Calculated properties

Formula	Case	Theory	Remark	Solute segregation energy, referenced to a substitutional site in bulk Al3Sc (negative values favour segregation) [eV]
Cu on a Sc site at the Σ3 (112)[1-10] symmetric tilt grain boundary of L1_2-ordered Al3Sc	solute on the roomiest Sc site, 1.64 nm² of boundary per solute atom	DFT-r2SCAN	not checked against measurements; the solute relaxes over 1 Å off that site	-1.48